Co2Ta5NbS12 (space group P321) was studied in GGA-PBE (remark: doubtful: it includes the strain energy of another functional's geometry), where its energy of mixing ΔE_mix (reference states: CoTa₃S₆ and CoNb₃S₆, both in space group P6322) equals -1.421 meV atom⁻¹.